Computed values

crystal, space group, case, functional, remark, result
tetragonal RuTa, P4/mmm, -, DFT (LDA), -, DOS near E_F (about ±0.2 eV) 0.993 states/eV per atom; average Fermi velocity 5.038 10⁵ m/s
HfZr3O8, I-42m, +0.75% biaxial strain in the (100) plane, DFT (r2SCAN), -, volume 11.4 Å³ per atom
orthorhombic BiCu6SbSe8, Amm2, +3.6% equibiaxial strain in (001), hybrid DFT (HSE06), -, calculated electronic band gap 0.00 eV
tetragonal Al2AgS4, P-42m, +1.5% equibiaxial strain in (001), HISS, -, volume 22.3 Å³ per atom
hexagonal HfSe2, P63/mmc, -, PET-OMat-S (machine-learned potential), doubtful: it includes the strain energy of another functional's geometry, E_f -1.15 eV atom⁻¹
Hf2Zr2NbS10, P3m1, -, r2SCAN+D3(BJ), -, a-axis lattice constant 3.593 Å; c-axis lattice parameter 29.24 Å; volumetric mass density 4.841 g/cc; average distance from each atom to its closest neighbor 2.533 Å; minimum first-shell distance around Nb 2.518 Å; d_max from Nb to its first coordination shell 2.518 Å
HfTiCo2B6, C2/m, at 10 GPa, r2SCAN+SOC, -, DOS near E_F (about ±0.4 eV) 0.219 states/eV per atom
tetragonal In2RhV5, P-4m2, -, DFT-PBEsol, -, volume 14.7 Å³ per atom